| crystal | symmetry | theory | result |
|---|---|---|---|
| Rh12Y2Sb7 | P-3, no. 147 | r2SCAN meta-GGA | mean Bader basin volume (Y) 15.9 Å³; mean Bader basin volume (Rh) 18.4 Å³; mean Bader basin volume (Sb) 18.5 Å³ |
| SrLaPdAg | Amm2 | r2SCAN meta-GGA | mean Bader basin volume (Sr) 20.8 Å³; mean Bader basin volume (La) 26.4 Å³; mean Bader basin volume (Pd) 32.5 Å³; mean Bader basin volume (Ag) 32.7 Å³ |
| Al5CuLa | P4/mmm, no. 123 | r2SCAN meta-GGA | mean Bader basin volume (La) 21.6 Å³; mean Bader basin volume (Cu) 24.4 Å³; mean Bader basin volume (Al) 17.6 Å³ |
| V2O5 | C2/m | r2SCAN+rVV10 | mean Bader basin volume (V) 6.8 Å³; mean Bader basin volume (O) 14.3 Å³ |
| LaTlRb2Br6 | P2_1/c, no. 14 | r2SCAN+rVV10 | mean Bader basin volume (Rb) 29.5 Å³; mean Bader basin volume (Tl) 32.6 Å³; mean Bader basin volume (La) 21.6 Å³; mean Bader basin volume (Br) 44.4 Å³ |
| CaBiGa2O6 | R3 | r2SCAN meta-GGA | mean Bader basin volume (Ca) 11.6 Å³; mean Bader basin volume (Bi) 15.6 Å³; mean Bader basin volume (Ga) 7.1 Å³; mean Bader basin volume (O) 12.4 Å³ |
| HfWSi | Pnma | r2SCAN meta-GGA | mean Bader basin volume (Hf) 13.7 Å³; mean Bader basin volume (W) 18.4 Å³; mean Bader basin volume (Si) 17.2 Å³ |
| ZnZr6O | P-1, no. 2 | r2SCAN meta-GGA | mean Bader basin volume (Zr) 20.5 Å³; mean Bader basin volume (Zn) 23.2 Å³; mean Bader basin volume (O) 10.6 Å³ |